Computed values

hexagonal Cu6GeIn [P-6m2]; r2SCAN meta-GGA; plasma energy 7.32 eV; Fermi velocity vF (rms) 9.52 ×10⁵ m/s; figure of merit ρ0λ 9.15 ×10⁻¹⁶ Ω m²; minimum unscreened plasma frequency 7.16 eV; maximum plasma frequency 7.64 eV; figure of merit ρλ along the optimal transport axis 8.55 ×10⁻¹⁶ Ω m²